Ta₂WO₈ (space group No. 8) | LDA | near-Fermi-level density of states (DOS, window half-width ≈ 0.4 eV) 0.068 states/eV per atom
GeSi₄C (space group No. 156) | HSE06 | near-Fermi-level density of states (DOS, window half-width ≈ 0.4 eV) 0.175 states/eV per atom
GeSi₃C₃Sn (space group No. 156), [0001] axis strained uniaxially by -1% | PBEsol+SOC | near-Fermi-level density of states (DOS, window half-width ≈ 0.4 eV) 0.122 states/eV per atom
La₂Pd₃PtAgGa₃ (space group No. 8) | HSE06 | near-Fermi-level density of states (DOS, window half-width ≈ 0.4 eV) 0.433 states/eV per atom